Calculated properties

Compound  Symmetry  System  Method  Remark  Result
β-Si3N4(0001) with surface group densities of 6.0 nm⁻² for OH and 6.0 nm⁻² for NH  -  etch step (*N)2(*NH)SiF + HF(g) → (*N)(*NH)SiF2 + *NH (HF breaking the Si-N back bond (to *N)), supercell cross-section 1.50 nm²  rev-vdW-DF2//r²SCAN+rVV10  r2SCAN+rVV10 missed its lab check on barriers; a higher saddle may lie on the way; the saddle may be that of another motion; the surface is metastable, as it has a lower form  reaction barrier measured from the adsorbed initial state 1.28 eV
amorphous InGaZnO_x (In/Ga/Zn molar ratio 1/3/6)  -  Ga atom (neighbours O at 1.82, 1.89 and 1.93 Å; nearest metal Zn at 2.72 Å; 2.33 Å from the defect) with the most spin in its sphere at an O vacancy holding one H (charge 0; as H on metal; the missing O was bonded to 1 In, 2 Ga and 1 Zn; nearest metals Zn at 1.7 Å, Ga at 1.9 Å, Ga at 2.3 Å, In at 2.7 Å and Ga at 3.2 Å)  HSE06 on r²SCAN geometries  a learned potential made the glass; it may ionize in a larger cell; this form is never the stable one in HSE06  l = 0 component of the spin population in the atom's PAW augmentation sphere 0.119 electrons; p-projected spin density integrated over the atomic PAW sphere 0.095 electrons; spin-up minus spin-down d occupation in the atom's PAW sphere 0.016 electrons
polar orthorhombic (Pca21) ZrO2 with Ce on 12.5% of the cation sites  -  (111) thin film, +2% epitaxial strain, one Zr28Ce4O64 SQS supercell, lowest unconstrained path found for ferroelectric switching of 32 f.u.  r²SCAN+rVV10  not checked against measurements; its saddle is one of uniform reversal  ferroelectric switching energy barrier 11.8 meV per formula unit
ordered Mg0.125Zn0.875Se  No. 216  Pt interstitial (Pt(i)), ordered alloy  HSE06  -  d_min(Pt–Se), q = +2 2.57 Å; d_min(Pt–Se), q = +1 2.36 Å; d_min(Pt–Zn), q = 0 2.37 Å
initially bare cubic TaN(100), then modified (N replaced by O: 7.8 per nm²)  -  recoil ejection of O from the surface, O recoil perpendicular to and away from the surface, outermost site, 2 O–Ta surface bonds, cell area 0.77 nm², 0 K  r2SCAN  -  ⟨d(O-Ta)⟩ to the surface before the kick 1.94 Å; q_Bader of the kicked O (before the kick) -1.12 e; mean Bader charge ⟨q_Ta⟩ of its bonding partners before the recoil 2.66 e
β-Ga2O3  No. 12  Mg incorporated on the Ga sublattice next to C incorporated on the O sublattice (MgGa–CO), charge +2, spin 1/2, on the O site with 3 Ga at a mean 1.91 Å and the Ga site with 6 O at a mean 2.00 Å, about C1 symmetry, nucleus: Ga with 4 O at 1.79 to 1.95 Å, 2.59 Å from the atom with the most spin  PBEsol on HSE06 geometries  the isotropic part lacks core polarization  isotropic hf interaction constant a of ⁶⁹Ga 156 MHz; dipolar hyperfine coupling T(⁶⁹Ga) (A∥ = A_iso + 2T) 7.32 MHz
amorphous InGaZnO_x (In/Ga/Zn molar ratio 2/3/1)  -  O atom (bonded to 2 In and 1 Ga; 2.46 Å from the defect) at interstitial H (charge +1; as a hydroxyl; nearest metals Ga at 2.4 Å, Ga at 2.5 Å, Ga at 3.2 Å, Ga at 3.2 Å and In at 3.5 Å)  HSE06 on r²SCAN geometries  such values missed their lab check; a learned potential made the glass; includes a lasting rearrangement of the glass  oxygen-17 quadrupolar coupling C_Q 4.55 MHz
F/Si(100)-(2×1) with F-Si-Si-F dimers  -  etch step F2(g) → F (on a further Si) + F (on the site's own Sn and its neighbour Si), with the surface's Sn-Si parted (the first reaction of F2 near the Sn-Si back bond of (*Si)2(*SiF)SnF; Sn in place of the reacting Si atom), supercell cross-section 1.18 nm²  rev-vdW-DF2//r²SCAN+rVV10  not checked against measurements  energy change on adsorption of the intact reactant (negative if bound) -0.17 eV; reaction energy from separated reactants to product -6.49 eV
a-SiO2 after densification  -  reaction Si-O + HCl → Si-Cl + H-O of one molecule with one Si-O bond, one typical bond, r = 1.63 Å, θ(Si–O–Si) = 124°, nearest neighbors of attacked Si: 4 O, of leaving O: 2 Si  r²SCAN+rVV10  not checked against measurements; the glass is a bond-switching model  reactant complex energy with respect to the isolated molecule and the empty glass 1.32 eV
bixbyite In2O3  -  Re incorporated on the In sublattice (ReIn), In site with O coordination number 6 and average bond distance 2.19 Å, supercell moment 1 μB for charge +3, 2 μB for charge +2  r2SCAN  from an extrapolated curve; such values missed their lab check  Franck–Condon energy E_FC in final charge state +2, from the ground-state geometry of initial charge state +3 0.86 eV; Huang–Rhys factor for lattice relaxation after the charge-state change +3 → +2, evaluated in charge state +2 20
one sulfur atom introduced into the amorphous WN structure  -  in one cell, at the highest saddle of the easiest endless path, with nearby atoms N 2.17, W 2.25, W 2.26, W 2.58, W 2.64, W 2.84 Å away  r2SCAN  a learned potential made the glass  imaginary vibrational frequency of S in the fixed host, lowest of three modes 177 cm^-1; median of the three sulfur vibration frequencies in the frozen-host approximation 221 cm^-1; highest of the three local vibrational mode (LVM) frequencies of S in the frozen host 523 cm^-1
the reaction SiH2Cl2* → SiH2Cl* + Cl* on Si-terminated C54-TiSi2(111) precovered with 1.7 C6H6 per nm²  -  1.82 nm² cell  harmonic transition-state theory on rev-vdW-DF2  this method missed its lab check on clean surfaces' barriers; the saddle has no imaginary mode on a rigid slab  log10 of the site-normalized backward rate constant in s⁻¹ at unit coverages, 300 °C 7.3; log10 of the reactive sticking coefficient at 300 °C, neglecting site blocking by the layer -0.2
B-Nb2O5  -  K incorporated on the Nb sublattice (KNb)  r2SCAN  -  local magnetic moment on the K atom in charge state +4, within its PAW sphere 0.00 μ_B; local magnetic moment on the K atom in charge state +3, within its PAW sphere 0.00 μ_B; local magnetic moment on the K atom in charge state -1, within its PAW sphere 0.00 μ_B
monoclinic ZrO2  -  Si incorporated on the Zr sublattice next to Cl incorporated on the O sublattice (SiZr–ClO), charge 0, spin 1/2, on the O site with 3 Zr at a mean 2.09 Å, about C1 symmetry, nucleus: Cl with 1 Si at 2.35 Å, 2 Zr at 2.54 Å and 1 O at 2.70 Å, part of the defect, 2.54 Å from the atom with the most spin  HSE06  this charge is never the stable one; the isotropic part lacks core polarization; in a test radical the isotropic part was over 25% off the all-electron value  chlorine-35 hyperfine interaction principal value closest to zero 0.05 MHz; ³⁵Cl principal hyperfine coupling constant of intermediate magnitude -0.37 MHz; largest-magnitude principal value of the ³⁵Cl hyperfine tensor 1.73 MHz
gaseous ZnEt(tBu)  -  name: (tert-butyl)(ethyl)zinc  binary-encounter-Bethe (BEB) theory on G0W0 levels//ωB97X-D3(BJ)  not checked against measurements  total cross section for ionization by electron impact at 10 eV 0.323 Å²; total cross section for ionization by electron impact at 12 eV 0.979 Å²; total cross section for ionization by electron impact at 15 eV 3.14 Å²; total cross section for ionization by electron impact at 20 eV 7.84 Å²; total cross section for ionization by electron impact at 30 eV 14.6 Å²; total cross section for ionization by electron impact at 50 eV 20.0 Å²
W2N  No. 141  free-standing [110] NW (diameter 0.78 nm), 24 atoms/cell, cell formula W16N8  PBEsol on rescaled r²SCAN geometries  partly reconstructed from the ideal cut; functionals differ widely on its moments; its moments gain little, and may vanish with more k-points  maximum magnetic moment per atomic site 0.00 μ_B